{"compound": "amorphous SiO2 with 4.1 OH/nm²", "system": "reaction O-H* + SiMe3Cl → O-SiMe3* + HCl (first ligand exchange), lateral cell area of 1.45 nm²", "method": "r2SCAN+rVV10", "remark": "one patch of a glass that a learned potential made; the reference surface relaxed to a lower form", "d(H–Cl) at the TS (bond formed) [Å]": 2.26, "d(Si–O) at the TS (bond formed) [Å]": 2.04, "TS bond length of the O–H bond that is cleaved [Å]": 0.99, "TS bond length of the Si–Cl bond that is cleaved [Å]": 2.60, "lower bound on the TS imaginary frequency [1/cm]": 124}